Computed values

| Formula | Case | Theory | Remark | Quadrupole coupling C_Q of ¹⁷O [MHz] | Field-gradient asymmetry η |
|---|---|---|---|---|---|
| melt-quenched amorphous InGaZnO4 (quench rate 270 K/ps) | O atom (bonded to 2 In and 1 Ga; 3.69 Å from the defect) at interstitial H (charge -1; as a hydroxyl; nearest metals Ga at 2.5 Å, Zn at 2.6 Å, Zn at 2.7 Å, In at 2.7 Å and Zn at 2.8 Å) | r²SCAN | such values missed their lab check; a learned potential made the glass; it may ionize in a larger cell; metals trap two of the electrons, and in HSE06 such forms are almost never as stable as charge +1; includes a lasting rearrangement of the glass | 3.91 | 0.66 |
| amorphous In-Ga-Zn oxide (In:Ga:Zn = 3:1:1) | O atom (bonded to 3 In and 1 Zn at 1.93 to 2.37 Å), defect-free, quenched sample 2 | r²SCAN | such values missed their lab check; a learned potential made the glass | 1.80 | 0.10 |